DFT results

1. Ca3Ni5Ga (space group I212121): r²SCAN volume per atom 15.7 Å³/atom
2. Na2RuSbO6 (space group R-3), transition: Néel: r2SCAN fit to orders, Monte Carlo Néel temperature TN from a fit to the energies of magnetic orderings 417 K
3. CoNi2H2 (space group Immm): r²SCAN volume per atom 7.3 Å³/atom
4. NaMnP (space group P4/nmm): GGA-PBE theoretical minimum direct energy gap 0.39 eV
5. BaBe(PO4)F (space group Cc): HSE theoretical minimum direct energy gap 8.34 eV
6. sodium hexafluorotitanate (Na2TiF6) (space group P-31m): r²SCAN formation energy per atom -3.45 eV atom⁻¹
7. Zr3Te4S (space group R-3m): the learned potential PET-MAD, at its own relaxed structure and not DFT's equilibrium volume predicted by a machine-learned interatomic potential 28.29 Å³/atom, MLFF-predicted E_form after MLFF relaxation -1.260 eV atom⁻¹, energy relative to competing phases from a machine-learning potential at its own optimized geometries 25 meV/atom
8. Na2CuPO4 (space group Pc): r²SCAN net magnetic moment μ 0.00 μ_B/atom